α-cristobalite SiO2(101) with 4.9 single silanols per nm², then modified (added HCl: 1.2 per nm²), recoil ejection of Cl from the surface, kick along the outward normal to the Cl atom, which has no covalent bonds to the surface and is outermost, 1.63 nm² cell at 0 K
functional: r2SCAN
Cl-H distance at its nearest contact with the surface (before the kick): 1.74 Å